Simulation summary

formula & space group & case & theory & remark & result \\
\hline
TaSiC$_{2}$ & P3m1 & - & PET-OMat-S (machine-learned potential) & - & elastic stiffness c44 38.05 GPa; VRH Poisson's ratio 0.323; polycrystalline P-wave velocity 6.127 km s⁻¹; polycrystalline transverse sound velocity 3.133 km s⁻¹; Debye temperature from elastic wave velocities 451.8 K \\
Bi$_{2}$FeAlO$_{6}$ & R-3 & - & LDA+U & - & average electron effective mass 0.70 m0 \\
Se5S & P1 & -2% uniaxial strain along [001] & r2SCAN+D3(BJ) & - & average electron effective mass 0.28 m0 \\
LiCrSSe & Cm & - & GGA-PBEsol & - & largest local spin magnetic moment μ$_{spin}$ 2.716 μB \\
cinnabar (HgS) & P3$_{2}$21 & - & PBE+D3(BJ) & - & harmonic average of the effective mass of holes over crystal directions 0.889 m0 \\
InBi & P4/nmm & - & PBE+D3(BJ) & - & mean density of states in a window of roughly ±0.2 eV centred on E$_{F}$ 0.264 states/eV per atom; avg. Fermi velocity v$_{F}$ 6.754 10⁵ m/s; intraband plasma frequency ω$_{p}$ (isotropic average) 4.024 eV; bare in-plane plasma frequency ω$_{p}$,ab 4.340 eV; ρ × λ (directional average) 29.05 10⁻¹⁶ Ω m²; resistivity–mean free path product in the basal plane 25.75 10⁻¹⁶ Ω m² \\
Al$_{2}$InN$_{3}$ & Immm & - & GGA-PBE & - & calculated direct band gap 2.395 eV \\
ScGaAlN3 & P3m1 & +1.8% shear strain between [1-100] and [11-20] & DFT-LDA & doubtful & average electron effective mass 0.45 m0 \\
Cs$_{4}$RhCuC$_{4}$ & P-3m1 & - & vdW-DF & - & volume per atom 30.4 Å³ per atom \\
Ir$_{2}$PtNiSi$_{4}$ & Pm & biaxially strained by -1% in the (100) plane & r²SCAN & - & a-axis length 5.423 Å; lattice parameter b 3.440 Å; length of lattice vector c 5.921 Å; density ρ 11.28 g/cc; avg. NN distance r$_{NN}$ 2.367 Å; shortest Ir–neighbor distance in the first coordination shell 2.345 Å \\
MoReS$_{3}$Se & - & two-dimensional structure, under an in-plane biaxial strain of -0.5% & GGA-PBE & doubtful & E$_{vac}$ − E$_{F}$ 4.18 eV \\
Bi$_{3}$InN$_{4}$ & Pm-3m & - & PET-MAD-S 1.6 (machine-learned potential) & - & bulk elastic modulus 147 GPa \\
α-GaAsO4 & P3121 & - & GGA-PBEsol & - & calculated direct band gap 3.117 eV \\
MnCl$_{2}$ & C2/m & biaxially strained by +1.2% in the (001) plane & rev-vdW-DF2 & - & magnetization M 0.00 Bohr magnetons per atom \\
B2AlAsSb2 & P3m1 & - & r²SCAN & - & bulk elastic modulus 90 GPa \\
W$_{2}$SSe$_{3}$ & P3m1 & - & LDA (VWN) & - & harmonic average of the effective mass of holes over crystal directions 0.799 m0 \\
Al$_{7}$P$_{4}$As$_{3}$ & R3m & - & GGA-PBE & - & calculated E$_{gap}$ 1.39 eV \\
TiSiS$_{4}$ & P-4m2 & - & GW (G0W0@PBE) & - & calculated direct band gap 2.601 eV \\
Hf$_{2}$TiNiSi$_{8}$ & Pm & - & GGA-PBEsol & - & a-axis length 6.959 Å; lattice parameter b 3.565 Å; length of lattice vector c 7.534 Å; density ρ 6.400 g/cc; avg. NN distance r$_{NN}$ 2.439 Å; angle β between the conventional lattice vectors a and c 107.2 deg \\
Y2TiSiO7 & Cm & - & BLYP+U & doubtful & average electron effective mass 3.35 m0 \\
B$_{2}$NP & P3m1 & biaxially strained by +2% in the (11-20) plane & PET-MAD-S 1.6 (machine-learned potential) & - & lowest zone-center optical phonon frequency (negative if imaginary) 304.8 cm^-1 \\
TiSiC$_{2}$ & P6$_{3}$mc & biaxially strained by -1.5% in the (0001) plane & GGA-PBEsol & - & harmonic average of the effective mass of holes over crystal directions 0.449 m0; strain energy per atom 6.189 meV per atom; mean in-plane normal stress in the tension-positive convention -5.359 GPa \\
EuY$_{2}$S$_{4}$ & I-42d & - & PBE+U & - & largest local spin magnetic moment μ$_{spin}$ 6.710 μB \\
BaSi & Cmcm & biaxially strained by +3% in the (001) plane & PBE+D3(BJ)+SOC & doubtful & avg. Fermi velocity v$_{F}$ 3.061 10⁵ m/s \\